First-principles data

We ran r²SCAN on IrCoGe2 in P21/m and found that its bulk modulus is 157 GPa.
We ran HSE on Tl2Ag3CsP2 in R-3m and found that its calculated bandgap energy is 1.2 eV.